DFT results

Compound, System, Method, Remark, Result
a free-standing (111) film of 5 cation layers cut from polar orthorhombic (Pca21) HfO2, "polar axis c, in-plane lattice relaxed, with areas as cut, bare", r²SCAN+rVV10, not checked against measurements, "layer-averaged cation Bader charge (cation layer 1, numbered from the positive face of the polarisation) 2.63 e; layer-averaged cation Bader charge (cation layer 2, numbered from the positive face of the polarisation) 2.66 e; layer-averaged cation Bader charge (cation layer 3, numbered from the positive face of the polarisation) 2.66 e; layer-averaged cation Bader charge (cation layer 4, numbered from the positive face of the polarisation) 2.66 e; layer-averaged cation Bader charge (cation layer 5, numbered from the positive face of the polarisation) 2.64 e"
unsupported (100) nanosheet comprising 6 cationic layers of m-ZrO2 (P21/c), "biaxial strain ε = -3%, bare surfaces", r²SCAN+rVV10, not checked against measurements, "mean cation Bader charge Q_B in cation layer 1 from the surface, averaged over the upper and lower faces 2.59 e; mean cation Bader charge Q_B in cation layer 2 from the surface, averaged over the upper and lower faces 2.66 e; mean cation Bader charge Q_B in cation layer 3 from the surface, averaged over the upper and lower faces 2.67 e"
a free-standing (001) film of 8 cation layers cut from tetragonal (P42/nmc) Hf0.5Zr0.5O2, "indexed on a 3.6 × 3.6 × 5.2 Å cell, Hf and Zr in alternate planes, in-plane lattice relaxed, with areas as cut, bare", r²SCAN+rVV10, "not checked against measurements; the film left that phase as it relaxed, and what it became depends on the search", "mean cation Bader charge Q_B in cation layer 1 from the surface, averaged over the upper and lower faces 2.61 e; mean cation Bader charge Q_B in cation layer 2 from the surface, averaged over the upper and lower faces 2.65 e; mean cation Bader charge Q_B in cation layer 3 from the surface, averaged over the upper and lower faces 2.66 e; mean cation Bader charge Q_B in cation layer 4 from the surface, averaged over the upper and lower faces 2.66 e"